Formula	Space group	Theory	Result
Ag6 F12 Th1	R-3, rhombohedral	r²SCAN	density of states at the Fermi energy including spin-orbit interaction 0.54 per eV per atom
Ni1 Pt2 Sc3	P-3m1, trigonal	r²SCAN	density of states at the Fermi energy including spin-orbit interaction 0.60 per eV per atom; cohesive energy including spin-orbit coupling 5.51 eV atom⁻¹
Ir2 Sc1	P63/mmc, hexagonal	r²SCAN	density of states at the Fermi energy including spin-orbit interaction 0.27 per eV per atom; cohesive energy including spin-orbit coupling 6.45 eV atom⁻¹
AgPbBr4	P21/c	r²SCAN+rVV10	density of states at the Fermi energy including spin-orbit interaction 0.72 per eV per atom
Pt2Zn3	C2/m	r²SCAN	density of states at the Fermi energy including spin-orbit interaction 0.31 per eV per atom; cohesive energy including spin-orbit coupling 3.42 eV atom⁻¹
Cl8 Cu2 Fr3	C2/m, monoclinic	r²SCAN+rVV10	density of states at the Fermi energy including spin-orbit interaction 0.22 per eV per atom
Co1 Ir1 Sc1 Zr1	F-43m, cubic	r²SCAN	density of states at the Fermi energy including spin-orbit interaction 0.33 per eV per atom; cohesive energy including spin-orbit coupling 5.90 eV atom⁻¹
La1 Ru2 Sn2	I4/mmm, tetragonal	r²SCAN	density of states at the Fermi energy including spin-orbit interaction 0.47 per eV per atom